Task: estimate the optB86b-vdW on r2SCAN geometries result for Cd migration by the vacancy mechanism in MoC (P-6m2) (on C's site, paired with a vacancy of C, rich limits set by the pure elements or spontaneous vacancies, ignoring other compounds) (remark: the same calculation in r2SCAN missed its lab check; an upper bound; diffusion in real samples may be far faster).
Answer: activation energy of diffusion with equilibrium vacancies, Mo-rich 3.55 eV and activation energy of diffusion with equilibrium vacancies, C-rich 4.00 eV

Task: estimate the optB86b-vdW on r2SCAN geometries result for Sc migration by the vacancy mechanism in TiSi2 (Fddd) (on Ti's site, paired with a vacancy of Ti, axes a < b < c, rich limits set by the pure elements or spontaneous vacancies, ignoring other compounds) (remark: the same calculation in r2SCAN missed its lab check; an upper bound; diffusion in real samples may be far faster).
Answer: activation energy of diffusion with equilibrium vacancies, Ti-rich 7.64 eV and activation energy of diffusion with equilibrium vacancies, Si-rich 5.99 eV

Q: What does optB86b-vdW on r2SCAN geometries give for Co diffusion via vacancies in ZrSi2 (zirconium disilicide) (Cmcm) (on Si's site, paired with a Si vacancy, axes c < a < b, rich limits from the pure elements or spontaneous vacancy formation, competing phases ignored) (remark: the same calculation in r2SCAN missed its lab check; diffusion in real samples may be far faster)?
A: The activation energy of diffusion with equilibrium vacancies, Zr-rich is 1.27 eV and the activation energy of diffusion with equilibrium vacancies, Si-rich is 2.27 eV.

Q: What does RPBE on r2SCAN geometries give for vanadium diffusion via vacancies in Ni2Al3 (P-3m1) (Ni-site species + V_Ni pair, chemical-potential range cut off by elemental precipitation or spontaneous vacancies, stability against other compounds not imposed) (remark: the same calculation in r2SCAN missed its lab check; an upper bound; diffusion in real samples may be far faster)?
A: The activation energy of diffusion with equilibrium vacancies, Ni-rich is 3.48 eV and the activation energy of diffusion with equilibrium vacancies, Al-rich is 1.99 eV.

Q: What does optB86b-vdW on r2SCAN geometries give for Na diffusion via vacancies in RhAl (rhodium aluminide) (Pm-3m) (Al-site species + V_Al pair, chemical-potential range cut off by elemental precipitation or spontaneous vacancies, stability against other compounds not imposed) (remark: the same calculation in r2SCAN missed its lab check; an upper bound; diffusion in real samples may be far faster)?
A: The activation energy of diffusion with equilibrium vacancies, Rh-rich is 2.12 eV and the activation energy of diffusion with equilibrium vacancies, Al-rich is 3.85 eV.

Q: What does RPBE on r2SCAN geometries give for Ga diffusion via vacancies in HfN (hafnium mononitride) (Fm-3m) (N-site species + V_N pair, chemical-potential range cut off by elemental precipitation or spontaneous vacancies, stability against other compounds not imposed) (remark: the same calculation in r2SCAN missed its lab check; diffusion in real samples may be far faster)?
A: The activation energy of diffusion with equilibrium vacancies, Hf-rich is 3.05 eV and the activation energy of diffusion with equilibrium vacancies, N-rich is 3.82 eV.

Task: estimate the PBEsol on r2SCAN geometries result for Zn diffusion via vacancies in WC (tungsten carbide) (P-6m2) (W-site species + V_W pair, chemical-potential range cut off by elemental precipitation or spontaneous vacancies, stability against other compounds not imposed) (remark: the same calculation in r2SCAN missed its lab check; diffusion in real samples may be far faster).
Answer: activation energy of diffusion with equilibrium vacancies, W-rich 9.47 eV and activation energy of diffusion with equilibrium vacancies, C-rich 8.98 eV

Task: estimate the optB86b-vdW on r2SCAN geometries result for Cd diffusion via vacancies in ZrN (zirconium mononitride) (Fm-3m) (Zr-site species + V_Zr pair, chemical-potential range cut off by elemental precipitation or spontaneous vacancies, stability against other compounds not imposed) (remark: the same calculation in r2SCAN missed its lab check; diffusion in real samples may be far faster).
Answer: activation energy of diffusion with equilibrium vacancies, Zr-rich 6.80 eV and activation energy of diffusion with equilibrium vacancies, N-rich 3.98 eV

Q: What does optB86b-vdW on r2SCAN geometries give for La migration by the vacancy mechanism in MoSi2 (I4/mmm) (on Si's site, paired with a vacancy of Si, rich limits set by the pure elements or spontaneous vacancies, ignoring other compounds) (remark: the same calculation in r2SCAN missed its lab check; may not be converged with the cell's size; diffusion in real samples may be far faster)?
A: The activation energy of diffusion with equilibrium vacancies, Mo-rich is 1.14 eV and the activation energy of diffusion with equilibrium vacancies, Si-rich is 1.82 eV.

Q: What does optB86b-vdW on r2SCAN geometries give for Na diffusion via vacancies in RuSi (ruthenium monosilicide) (Pm-3m) (Ru-site species + V_Ru pair, chemical-potential range cut off by elemental precipitation or spontaneous vacancies, stability against other compounds not imposed) (remark: the same calculation in r2SCAN missed its lab check; an upper bound; sensitive to the numerical settings; diffusion in real samples may be far faster)?
A: The activation energy of diffusion with equilibrium vacancies, Ru-rich is 4.60 eV and the activation energy of diffusion with equilibrium vacancies, Si-rich is 4.00 eV.

Q: What does DFT-r2SCAN give for Sc diffusion via vacancies in RhSi (rhodium silicide) (Pnma) (Rh-site species + V_Rh pair, cell setting b < a < c, chemical-potential range cut off by elemental precipitation or spontaneous vacancies, stability against other compounds not imposed) (remark: this method missed its lab check; an upper bound; diffusion in real samples may be far faster)?
A: The activation energy of diffusion with equilibrium vacancies, Rh-rich is 5.60 eV and the activation energy of diffusion with equilibrium vacancies, Si-rich is 3.91 eV.

Q: What does RPBE on r2SCAN geometries give for K diffusion via vacancies in Ti2AlN (P63/mmc) (substitutional on the Al site, paired with V_Al) (remark: the same calculation in r2SCAN missed its lab check; diffusion in real samples may be far faster)?
A: The E_a for diffusion, equilibrium c_v, vs. bulk Al is 3.28 eV.

Task: estimate the DFT-r2SCAN result for Li migration by the vacancy mechanism in V2AlC (P63/mmc) (on Al's site, paired with a vacancy of Al) (remark: this method missed its lab check; diffusion in real samples may be far faster).
Answer: E_a for diffusion, equilibrium c_v, vs. bulk Al 3.99 eV

Task: estimate the optB86b-vdW on r2SCAN geometries result for Mn migration by the vacancy mechanism in Mo2C (Pbcn) (on Mo's site, paired with a vacancy of Mo, axes a < c < b, rich limits set by the pure elements or spontaneous vacancies, ignoring other compounds) (remark: the same calculation in r2SCAN missed its lab check; a lower path may be missing; diffusion in real samples may be far faster).
Answer: activation energy of diffusion with equilibrium vacancies, Mo-rich 5.24 eV and activation energy of diffusion with equilibrium vacancies, C-rich 4.96 eV

Task: estimate the PBEsol on r2SCAN geometries result for Y diffusion via vacancies in Au (gold) (Fm-3m) (substitutional on the Au site, paired with V_Au) (remark: the same calculation in r2SCAN missed its lab check on differences between solutes).
Answer: E_a for diffusion, equilibrium c_v 1.24 eV and Q at fixed vacancy concentration 0.58 eV

Task: estimate the PBEsol on r2SCAN geometries result for Sc diffusion via vacancies in Cu (copper) (Fm-3m) (substitutional on the Cu site, paired with V_Cu) (remark: the same calculation in r2SCAN missed its lab check on differences between solutes).
Answer: E_a for diffusion, equilibrium c_v 1.71 eV and Q at fixed vacancy concentration 0.46 eV

Q: What does DFT-r2SCAN give for La diffusion via vacancies in TiC (titanium monocarbide) (Fm-3m) (Ti-site species + V_Ti pair, chemical-potential range cut off by elemental precipitation or spontaneous vacancies, stability against other compounds not imposed) (remark: this method missed its lab check; a lower path may be missing; diffusion in real samples may be far faster)?
A: The activation energy of diffusion with equilibrium vacancies, Ti-rich is 6.71 eV and the activation energy of diffusion with equilibrium vacancies, C-rich is 5.91 eV.

Q: What does DFT-r2SCAN give for Re diffusion via vacancies in MoP (molybdenum phosphide) (P-6m2) (Mo-site species + V_Mo pair, chemical-potential range cut off by elemental precipitation or spontaneous vacancies, stability against other compounds not imposed) (remark: this method missed its lab check; diffusion in real samples may be far faster)?
A: The activation energy of diffusion with equilibrium vacancies, Mo-rich is 6.27 eV and the activation energy of diffusion with equilibrium vacancies, P-rich is 4.86 eV.

Q: What does PBEsol on r2SCAN geometries give for Bi diffusion via vacancies in TaC (tantalum monocarbide) (Fm-3m) (Ta-site species + V_Ta pair, chemical-potential range cut off by elemental precipitation or spontaneous vacancies, stability against other compounds not imposed) (remark: the same calculation in r2SCAN missed its lab check; a saddle isn't fully relaxed; diffusion in real samples may be far faster)?
A: The activation energy of diffusion with equilibrium vacancies, Ta-rich is 8.30 eV and the activation energy of diffusion with equilibrium vacancies, C-rich is 7.87 eV.

Task: estimate the optB86b-vdW on r2SCAN geometries result for K migration by the vacancy mechanism in TiN (Fm-3m) (on Ti's site, paired with a vacancy of Ti, rich limits set by the pure elements or spontaneous vacancies, ignoring other compounds) (remark: the same calculation in r2SCAN missed its lab check; diffusion in real samples may be far faster).
Answer: activation energy of diffusion with equilibrium vacancies, Ti-rich 6.12 eV and activation energy of diffusion with equilibrium vacancies, N-rich 3.60 eV

Q: What does DFT-r2SCAN give for Rh migration by the vacancy mechanism in TaN (P-6m2) (on N's site, paired with a vacancy of N, rich limits set by the pure elements or spontaneous vacancies, ignoring other compounds) (remark: this method missed its lab check; diffusion in real samples may be far faster)?
A: The activation energy of diffusion with equilibrium vacancies, Ta-rich is 5.60 eV and the activation energy of diffusion with equilibrium vacancies, N-rich is 8.26 eV.

Q: What does optB86b-vdW on r2SCAN geometries give for Re diffusion via vacancies in RuAl (ruthenium aluminide) (Pm-3m) (Re on an Ru site next to an Ru vacancy, the lowest-energy complex having Re shifted to Al's site, μ limits set by elemental references or spontaneous vacancies, other phases excluded) (remark: the same calculation in r2SCAN missed its lab check; an upper bound; diffusion in real samples may be far faster)?
A: The activation energy of diffusion with equilibrium vacancies, Ru-rich is 3.80 eV and the activation energy of diffusion with equilibrium vacancies, Al-rich is 2.54 eV.

Task: estimate the PBEsol on r2SCAN geometries result for K diffusion via vacancies in Nb2N (diniobium nitride) (P-31m) (Nb-site species + V_Nb pair, chemical-potential range cut off by elemental precipitation or spontaneous vacancies, stability against other compounds not imposed) (remark: the same calculation in r2SCAN missed its lab check; diffusion in real samples may be far faster).
Answer: activation energy of diffusion with equilibrium vacancies, Nb-rich 6.18 eV and activation energy of diffusion with equilibrium vacancies, N-rich 4.57 eV

Task: estimate the RPBE on r2SCAN geometries result for Fe diffusion via vacancies in IrSi (iridium monosilicide) (Pnma) (Ir-site species + V_Ir pair, cell setting b < a < c, chemical-potential range cut off by elemental precipitation or spontaneous vacancies, stability against other compounds not imposed) (remark: the same calculation in r2SCAN missed its lab check; an upper bound; diffusion in real samples may be far faster).
Answer: activation energy of diffusion with equilibrium vacancies, Ir-rich 4.22 eV and activation energy of diffusion with equilibrium vacancies, Si-rich 2.89 eV